When Sc2TiSiO7 (Cm) is calculated with PBE, the shortest distance from O to its first shell of neighbours is 1.636 Å and the longest distance from O to its first shell of neighbours is 2.120 Å.
We ran PBEsol on MgZnO2 (Cm) and found that its shortest distance from O to its first shell of neighbours is 1.961 Å and its longest distance from O to its first shell of neighbours is 1.993 Å.
We ran r2SCAN on Ta3VO10 (Pm) and found that its shortest distance from O to its first shell of neighbours is 1.604 Å and its longest distance from O to its first shell of neighbours is 2.192 Å.
When YNbO4 (P21) is calculated with PBEsol, the shortest distance from O to its first shell of neighbours is 1.922 Å and the longest distance from O to its first shell of neighbours is 2.390 Å.
We ran PBEsol on MgZn3O4 (Pm) and found that its shortest distance from O to its first shell of neighbours is 1.960 Å and its longest distance from O to its first shell of neighbours is 1.991 Å.
We ran PBE on InGa3O6 (Cm) and found that its shortest distance from O to its first shell of neighbours is 1.844 Å and its longest distance from O to its first shell of neighbours is 2.223 Å.
When wolframite-type ScNbO4 (P2/c) (+2% biaxial strain in the (001) plane) is calculated with r2SCAN (remark: doubtful), the shortest distance from O to its first shell of neighbours is 1.889 Å.
When SnGeSi2O8 (C2) is calculated with PBE, the shortest distance from O to its first shell of neighbours is 1.635 Å and the longest distance from O to its first shell of neighbours is 1.757 Å.